- intermetallic Y₄FeZn₃ (P4/mmm): PET-OMat-S (machine-learned potential) elastic constant C44 8.60 GPa, Poisson's ratio (Hill average) 0.345, longitudinal speed of sound in a polycrystal 3.555 km/s, transverse speed of sound in a polycrystal 1.730 km/s, elastic Debye temperature 206.3 K
- intermetallic IrCoNi₂Al₄ (I4mm): PET-OMat-S (machine-learned potential) elastic constant C44 121.8 GPa, Poisson's ratio (Hill average) 0.328, longitudinal speed of sound in a polycrystal 5.778 km/s, transverse speed of sound in a polycrystal 2.922 km/s, elastic Debye temperature 420.5 K
- Ca₃Ag₃As₂Sb (P6̄2m): PBEsol elastic constant C44 43.23 GPa, Poisson's ratio (Hill average) 0.255, longitudinal speed of sound in a polycrystal 4.432 km/s, transverse speed of sound in a polycrystal 2.543 km/s, elastic Debye temperature 301.8 K
- WPtNi2Ge2 (P4mm): PET-OMat-S (machine-learned potential) elastic constant C44 43.81 GPa, Poisson's ratio (Hill average) 0.383, longitudinal speed of sound in a polycrystal 4.472 km/s, transverse speed of sound in a polycrystal 1.945 km/s, elastic Debye temperature 271.6 K
- Ge₄Sn₂SeTe₅ (P3m1): MACE-MPA-0 (machine-learned potential) elastic constant C44 12.15 GPa, Poisson's ratio (Hill average) 0.304, longitudinal speed of sound in a polycrystal 2.787 km/s, transverse speed of sound in a polycrystal 1.480 km/s, elastic Debye temperature 159.6 K
- Pd2AuIn (P4/mmm): MACE-MPA-0 (machine-learned potential) elastic constant C44 64.84 GPa, Poisson's ratio (Hill average) 0.348, longitudinal speed of sound in a polycrystal 3.901 km/s, transverse speed of sound in a polycrystal 1.885 km/s, elastic Debye temperature 244.6 K
- ScRh₂NiB (scandium rhodium nickel boride) (P4/mmm): PET-OMat-S (machine-learned potential) elastic constant C44 59.53 GPa, Poisson's ratio (Hill average) 0.302, longitudinal speed of sound in a polycrystal 6.136 km/s, transverse speed of sound in a polycrystal 3.267 km/s, elastic Debye temperature 459.2 K
- intermetallic Ta₃Co₇RuAl (P3m1): PET-OMat-S (machine-learned potential) elastic constant C44 52.99 GPa, Poisson's ratio (Hill average) 0.333, longitudinal speed of sound in a polycrystal 5.288 km/s, transverse speed of sound in a polycrystal 2.644 km/s, elastic Debye temperature 377.9 K
- intermetallic Zr₅Ni₂Au (P4̄m2): SevenNet-0 (machine-learned potential) elastic constant C44 12.07 GPa, Poisson's ratio (Hill average) 0.404, longitudinal speed of sound in a polycrystal 4.070 km/s, transverse speed of sound in a polycrystal 1.634 km/s, elastic Debye temperature 207.5 K
- intermetallic CrIr₄Rh₂Pd (P4̄m2): PET-OMat-S (machine-learned potential) elastic constant C44 187.7 GPa, Poisson's ratio (Hill average) 0.254, longitudinal speed of sound in a polycrystal 5.406 km/s, transverse speed of sound in a polycrystal 3.103 km/s, elastic Debye temperature 424.8 K
- intermetallic CoPt₃Fe₁₂ (P4/mmm): EAM (force field) (remark: doubtful: it relaxed to a cell whose proportions differ from the given one's by over 8%) elastic constant C44 128.8 GPa, Poisson's ratio (Hill average) 0.325, longitudinal speed of sound in a polycrystal 5.393 km/s, transverse speed of sound in a polycrystal 2.744 km/s, elastic Debye temperature 405.1 K
- intermetallic ZrPdAuIn (F4̄3m): PBEsol elastic constant C44 67.68 GPa, Poisson's ratio (Hill average) 0.410